Calculated properties

| compound | case | functional | remark | calculated mean energy of the lowest impurity band in the gap (above the valence band edge) [eV] | calculated bottom of the lowest impurity band in the gap (above the valence band edge) [eV] | calculated top of the lowest impurity band in the gap (above the valence band edge) [eV] | filling of the lowest impurity band in the gap [%] | share on Sn of the lowest impurity band in the gap [%] | share on Sn's neighbors of the lowest impurity band in the gap [%] |
|---|---|---|---|---|---|---|---|---|---|
| P63mc 4H-SiC with 2.78% Sn occupancy of the C sublattice (1.3×10²¹ cm⁻³) | neutral dopants periodically arranged on hexagonal sites (4 Si neighbors, symmetry 3m), undoped lattice constants from r2SCAN, SOC omitted | TASK on r2SCAN geometries | not checked against measurements; another form is close in energy, and other methods may prefer it; the valence band edge is ill-defined | 0.41 | 0.16 | 0.52 | 100 | 34 | 22 |